a-GeSe2, reaction Ge-Se + NH3 → Ge-NH2 + H-Se of one molecule with one Ge-Se bond, at one 2.35 Å bond picked as typical, with the attacked Ge bonded to 4 Se, and the leaving Se to 2 Ge at an angle of 107° to the bond
functional: rev-vdW-DF2 on r2SCAN+rVV10 geometries
remark: not checked against measurements; a learned potential made the glass
initial-state energy (molecule next to the bond) referenced to the free gas and the bare glass: -0.08 eV